Calculated properties

non-crystalline In–Ga–Zn oxide with [In]:[Ga]:[Zn] = 3:1:1, O atom (bonded to 3 In and 1 Zn; 3.06 Å from the defect) at an O vacancy holding two H (charge +2; as one H on metal and a hydroxyl; the missing O was bonded to 3 In and 1 Zn; nearest metals In at 2.1 Å, In at 2.2 Å, Zn at 2.7 Å, In at 2.7 Å and Zn at 2.9 Å) by HSE06 on r2SCAN geometries (remark: such values missed their lab check; a learned potential made the glass) => quadrupole coupling C_Q of ¹⁷O 1.45 MHz
non-crystalline In-Ga oxide of metal composition In:Ga = 3:1, O atom (bonded to 2 In and 1 Ga at 1.86 to 2.19 Å), quenched sample no. 5, free of defects by LAK on r2SCAN geometries (remark: such values missed their lab check; a learned potential made the glass) => quadrupole coupling C_Q of ¹⁷O 3.72 MHz
non-crystalline Ga-Zn oxide of metal composition Ga:Zn = 1:1, O atom (bonded to 1 Ga and 3 Zn at 1.94 to 2.01 Å), quenched sample no. 7, free of defects by LAK on r2SCAN geometries (remark: such values missed their lab check; a learned potential made the glass) => quadrupole coupling C_Q of ¹⁷O -2.43 MHz
non-crystalline In–Ga–Zn oxide with [In]:[Ga]:[Zn] = 10:1:1, O atom (bonded to 4 In at 2.13 to 2.28 Å) (the lower in coupling of 2 such), quenched sample no. 6, free of defects by r2SCAN with semicore states (remark: such values missed their lab check; a learned potential made the glass) => quadrupole coupling C_Q of ¹⁷O -1.80 MHz
non-crystalline Ga-Zn oxide of metal composition Ga:Zn = 2:1, O atom (bonded to 2 Ga and 1 Zn; 3.05 Å from the defect) at an O vacancy (charge +2; the missing O was bonded to 2 Ga and 1 Zn; nearest metals Ga at 2.3 Å, Ga at 2.5 Å, Ga at 2.6 Å, Zn at 3.1 Å and Ga at 3.4 Å) by LAK on r2SCAN geometries (remark: such values missed their lab check; a learned potential made the glass) => quadrupole coupling C_Q of ¹⁷O 6.03 MHz
non-crystalline In-Ga oxide of metal composition In:Ga = 1:2, O atom (bonded to 1 In and 2 Ga; 3.41 Å from the defect) at interstitial H (charge -1; as a hydroxyl; nearest metals Ga at 2.4 Å, Ga at 2.6 Å, In at 2.6 Å, Ga at 2.7 Å and In at 3.0 Å) by LAK on r2SCAN geometries (remark: such values missed their lab check; a learned potential made the glass; metals trap two of the electrons, and in HSE06 such forms are almost never as stable as charge +1) => quadrupole coupling C_Q of ¹⁷O 2.19 MHz
non-crystalline In-Ga oxide of metal composition In:Ga = 2:1, O atom (bonded to 1 In and 2 Ga; 3.42 Å from the defect) at an O vacancy (charge +2; the missing O was bonded to 2 In and 2 Ga; nearest metals Ga at 2.3 Å, Ga at 2.3 Å, In at 2.4 Å, In at 2.4 Å and In at 3.6 Å) by LAK on r2SCAN geometries (remark: such values missed their lab check; a learned potential made the glass) => quadrupole coupling C_Q of ¹⁷O 5.68 MHz
non-crystalline In–Ga–Zn oxide with [In]:[Ga]:[Zn] = 2:1:3, O atom (bonded to 1 In and 3 Zn; 3.39 Å from the defect) at an O vacancy (charge +2; the missing O was bonded to 2 In and 2 Zn; nearest metals In at 2.4 Å, In at 2.4 Å, Zn at 2.6 Å, Zn at 3.4 Å and Zn at 3.5 Å) by DFT-r2SCAN (remark: such values missed their lab check; a learned potential made the glass) => quadrupole coupling C_Q of ¹⁷O 1.87 MHz, field-gradient asymmetry η 0.22
non-crystalline Ga-Zn oxide of metal composition Ga:Zn = 1:5, O atom (bonded to 4 Zn at 1.91 to 1.99 Å), quenched sample no. 5, free of defects by LAK on r2SCAN geometries (remark: such values missed their lab check; a learned potential made the glass) => quadrupole coupling C_Q of ¹⁷O -2.53 MHz
amorphous In-Ga oxide (In:Ga = 1:5), O atom (bonded to 3 Ga; 2.34 Å from the defect) at interstitial H (charge -1; as a hydroxyl; nearest metals Ga at 2.3 Å, Ga at 2.7 Å, Ga at 2.7 Å, Ga at 2.7 Å and In at 2.8 Å) by LAK on r2SCAN geometries (remark: such values missed their lab check; a learned potential made the glass; metals trap two of the electrons, and in HSE06 such forms are almost never as stable as charge +1; includes a lasting rearrangement of the glass) => quadrupole coupling C_Q of ¹⁷O 5.36 MHz
amorphous In-Zn oxide (In:Zn = 1:2), O atom (neighbours Zn at 1.89 Å (which has 3 O), Zn at 1.96 Å (4 O), Zn at 2.00 Å (4 O), Zn at 2.05 Å (4 O); 3.11 Å from the defect) at an O vacancy (charge 0; the missing O was bonded to 2 In and 2 Zn; nearest metals In at 1.5 Å, Zn at 1.9 Å, Zn at 2.4 Å, In at 2.5 Å and Zn at 2.9 Å) by DFT-r2SCAN (remark: such values missed their lab check; a learned potential made the glass; includes a lasting rearrangement of the glass) => quadrupole coupling C_Q of ¹⁷O 2.31 MHz, field-gradient asymmetry η 0.38
amorphous In-Ga-Zn oxide (In:Ga:Zn = 2:1:1), O atom (bonded to 3 In and 1 Zn; 2.78 Å from the defect) at an O vacancy (charge +2; the missing O was bonded to 2 In, 1 Ga and 1 Zn; nearest metals In at 2.1 Å, Ga at 2.4 Å, In at 2.7 Å, Zn at 2.7 Å and In at 3.5 Å) by HSE06 on r2SCAN geometries (remark: such values missed their lab check; a learned potential made the glass; the sign means little, as η is near 1) => quadrupole coupling C_Q of ¹⁷O 2.09 MHz
amorphous In-Zn oxide (In:Zn = 1:3), O atom (bonded to 1 In and 3 Zn; 2.81 Å from the defect) at an O vacancy with one H 3.9 Å away (charge -1; as H on metal; the missing O was bonded to 1 In and 3 Zn; the metals nearest to the vacant site are Zn at 1.5 Å, Zn at 1.7 Å, Zn at 1.8 Å, Zn at 2.6 Å and Zn at 2.9 Å) by LAK on r2SCAN geometries (remark: such values missed their lab check; a learned potential made the glass; metals trap two of the electrons, and in HSE06 such forms are almost never as stable as charge +1) => quadrupole coupling C_Q of ¹⁷O -1.40 MHz
amorphous In-Ga-Zn oxide (In:Ga:Zn = 2:3:1), O atom (bonded to 1 In, 1 Ga and 1 Zn at 1.88 to 2.12 Å), defect-free, quenched sample 3 by LAK on r2SCAN geometries (remark: such values missed their lab check; a learned potential made the glass) => quadrupole coupling C_Q of ¹⁷O -3.42 MHz
non-crystalline In–Ga–Zn oxide with [In]:[Ga]:[Zn] = 1:4:1, O atom (bonded to 2 Ga and 1 Zn; 2.28 Å from the defect) at an O vacancy with one H 3.1 Å away (charge -1; as H on metal; the missing O was bonded to 3 Ga; the metals nearest to the vacant site are Ga at 1.6 Å, Ga at 2.3 Å, Ga at 2.6 Å, Ga at 3.0 Å and Zn at 3.2 Å) by HSE06 on r2SCAN geometries (remark: such values missed their lab check; a learned potential made the glass; it may ionize in a larger cell; metals trap two of the electrons, and in HSE06 such forms are almost never as stable as charge +1; includes a lasting rearrangement of the glass) => quadrupole coupling C_Q of ¹⁷O 5.39 MHz
amorphous In-Ga-Zn oxide (In:Ga:Zn = 3:1:2), O atom (bonded to 1 In, 1 Ga and 2 Zn; 3.32 Å from the defect) at an O vacancy holding one H (charge +1; as H on metal; the missing O was bonded to 1 In and 2 Zn; nearest metals Zn at 1.9 Å, Zn at 2.0 Å, In at 2.1 Å, In at 3.3 Å and Ga at 3.4 Å) by LAK on r2SCAN geometries (remark: such values missed their lab check; a learned potential made the glass) => quadrupole coupling C_Q of ¹⁷O 1.60 MHz
non-crystalline In-Zn oxide of metal composition In:Zn = 2:1, O atom (neighbours Zn at 2.06 Å (which has 4 O), In at 2.17 Å (5 O), In at 2.18 Å (6 O), In at 2.18 Å (5 O); 3.25 Å from the defect) at an O vacancy (charge 0; the missing O was bonded to 3 In and 1 Zn; nearest metals In at 1.6 Å, Zn at 1.8 Å, In at 2.0 Å, In at 2.9 Å and In at 3.7 Å) by DFT-r2SCAN (remark: such values missed their lab check; a learned potential made the glass; includes a lasting rearrangement of the glass; the sign means little, as η is near 1) => quadrupole coupling C_Q of ¹⁷O 1.12 MHz, field-gradient asymmetry η 0.97
amorphous Ga2O3, O atom (bonded to 3 Ga at 1.80 to 1.89 Å), quenched sample no. 7, free of defects by r2SCAN with semicore states (remark: such values missed their lab check; a learned potential made the glass) => quadrupole coupling C_Q of ¹⁷O 6.76 MHz
amorphous In-Ga-Zn oxide (In:Ga:Zn = 1:3:6), O atom (bonded to 1 In and 3 Zn at 1.94 to 2.36 Å), defect-free, quenched sample 8 by r2SCAN with semicore states (remark: such values missed their lab check; a learned potential made the glass) => quadrupole coupling C_Q of ¹⁷O -2.77 MHz
non-crystalline In–Ga–Zn oxide with [In]:[Ga]:[Zn] = 4:1:1, O atom (bonded to 2 In and 1 Ga; 2.73 Å from the defect) at an O vacancy with one H 3.5 Å away (charge -1; as H on metal; the missing O was bonded to 2 In and 1 Ga; the metals nearest to the vacant site are In at 1.7 Å, In at 1.8 Å, In at 2.1 Å, In at 3.0 Å and In at 3.6 Å) by DFT-r2SCAN (remark: such values missed their lab check; a learned potential made the glass; it may ionize in a larger cell; metals trap two of the electrons, and in HSE06 such forms are almost never as stable as charge +1) => quadrupole coupling C_Q of ¹⁷O -3.58 MHz, field-gradient asymmetry η 0.87
amorphous Ga-Zn oxide (Ga:Zn = 5:1), O atom (bonded to 2 Ga and 1 Zn; 3.83 Å from the defect) at interstitial H (charge -1; as a hydroxyl; nearest metals Ga at 2.4 Å, Ga at 2.5 Å, Ga at 2.6 Å, Ga at 3.1 Å and Ga at 3.2 Å) by HSE06 on r2SCAN geometries (remark: such values missed their lab check; a learned potential made the glass; metals trap two of the electrons; includes a lasting rearrangement of the glass) => quadrupole coupling C_Q of ¹⁷O 5.94 MHz
non-crystalline In–Ga–Zn oxide with [In]:[Ga]:[Zn] = 1:1:2, O atom (neighbours Ga at 1.85 Å (which has 4 O), Zn at 1.90 Å (4 O), Ga at 1.94 Å (3 O); 3.09 Å from the defect) at an O vacancy holding one H (charge -1; as H on metal; the missing O was bonded to 1 Ga and 2 Zn; nearest metals Zn at 1.6 Å, Ga at 1.7 Å, Zn at 2.1 Å, Zn at 3.2 Å and Ga at 3.3 Å) by DFT-r2SCAN (remark: such values missed their lab check; a learned potential made the glass; it may ionize in a larger cell; metals trap two of the electrons, and in HSE06 such forms are almost never as stable as charge +1) => quadrupole coupling C_Q of ¹⁷O 5.25 MHz, field-gradient asymmetry η 0.49
non-crystalline In–Ga–Zn oxide with [In]:[Ga]:[Zn] = 1:2:1, O atom (bonded to 2 In, 1 Ga and 1 Zn; 2.95 Å from the defect) at an O vacancy holding one H (charge +1; as H on metal; the missing O was bonded to 1 In, 1 Ga and 1 Zn; nearest metals Zn at 2.0 Å, Ga at 2.0 Å, In at 2.9 Å, Ga at 3.1 Å and Ga at 3.2 Å) by LAK on r2SCAN geometries (remark: such values missed their lab check; a learned potential made the glass) => quadrupole coupling C_Q of ¹⁷O 4.37 MHz
non-crystalline In-Zn oxide of metal composition In:Zn = 1:5, O atom (bonded to 4 Zn; 3.54 Å from the defect) at an O vacancy holding one H (charge +1; as H on metal; the missing O was bonded to 1 In and 3 Zn; nearest metals Zn at 2.1 Å, Zn at 2.2 Å, Zn at 2.4 Å, In at 2.4 Å and Zn at 3.1 Å) by LAK on r2SCAN geometries (remark: such values missed their lab check; a learned potential made the glass; the sign means little, as η is near 1) => quadrupole coupling C_Q of ¹⁷O 1.90 MHz